Within DFT-r2SCAN, L12 Ni3In (magnetic moments reversed on every other (111) plane) is found to have a net magnetic moment μ of 0.00 Bohr magnetons per atom. Ba2PVN4 (P4mm) was studied in DFT-r2SCAN, where its net magnetic moment μ equals 0.13 Bohr magnetons per atom. Na2MnSnSe4 (I-4) (-2.4% strain applied along the [001] axis) was studied in DFT-r2SCAN, where its net magnetic moment μ equals 0.00 Bohr magnetons per atom. Within TASK, MnTiMoCo (P4mm) (remark: doubtful) is found to have a net magnetic moment μ of 0.75 Bohr magnetons per atom. Within DFT-r2SCAN, ScPd2Ni (P4/mmm) (magnetic moments reversed on every other (110) plane) is found to have a net magnetic moment μ of 0.00 Bohr magnetons per atom. Within DFT-r2SCAN, Ir2Co2PdAl5 (C2/m) is found to have a net magnetic moment μ of 0.18 Bohr magnetons per atom. Within DFT-r2SCAN, Mn3NP (Cmcm) (spins alternating (100) planes) is found to have a net magnetic moment μ of 0.00 Bohr magnetons per atom. Within WC, SrMnCl4 (P2/m) (parallel magnetic moments) is found to have a net magnetic moment μ of 0.83 Bohr magnetons per atom. Within DFT-HSE06, VHf2SeS5 (Cm) (at 2 GPa) is found to have a net magnetic moment μ of 0.11 Bohr magnetons per atom. Within DFT-PBEsol, Mn6ZnGe (P-6m2) is found to have a net magnetic moment μ of 0.76 Bohr magnetons per atom. Within DFT-PBEsol, paramelaconite (Cu4O3) is found to have a net magnetic moment μ of 0.12 Bohr magnetons per atom. Within OFR2, CaRuO4 (I4_1/amd) is found to have a net magnetic moment μ of 0.00 Bohr magnetons per atom. Within v2-sregTM, manganese germanium nitride (R-3m) (remark: not the ground state) is found to have a net magnetic moment μ of 0.00 Bohr magnetons per atom. C8H32B6CrO2 (P2_1/c) (at 1.5 GPa) was studied in TASK (remark: not the ground state; doubtful: the cells may be in different spin or electronic states, so their differences needn't come from the stated change), where its net magnetic moment μ equals 0.08 Bohr magnetons per atom. W3VTe8 (P-6m2) was studied in r2SCAN+rVV10, where its net magnetic moment μ equals 0.08 Bohr magnetons per atom. Co2Nb3Ge4 (C2/m) (fixed Co2Hf3Ge4 cell) was studied in BEEF-vdW, where its net magnetic moment μ equals 0.12 Bohr magnetons per atom.